Compound	Symmetry	Case	Functional	Result
W5TaAl2	P-4m2	-	r2SCAN meta-GGA	ρ 15.32 g/cm^3; average nearest-neighbor distance 2.571 Å; lattice parameter a 5.005 Å; unit cell dimension c 4.993 Å; average Ta-site bond length (14 nearest neighbors) 2.908 Å
Hg2S2Te3Zn3	Imm2	[100] axis strained by +2%, remaining dimensions unchanged	PET-MAD-S 1.6 (machine-learned potential)	lowest Γ-point phonon frequency excluding acoustic modes (imaginary reported as negative) 14.64 cm^-1